{"compound": "Al4P3As", "space_group": "R3m", "system": "+4.5% shear strain between [0001] and [11-20]", "method": "GW (G0W0@PBE)", "calculated band gap E_g [eV]": 1.92}
{"compound": "orthorhombic CrHfN3Ta", "space_group": "Imm2", "system": "at the lattice parameters of HfTaNbN3", "method": "GGA-PBEsol", "density of states within about 0.2 eV of the Fermi energy [states/eV per atom]": 0.407, "spin polarization near the Fermi level [%]": -4.33, "maximum local spin moment [Bohr magnetons]": 1.967}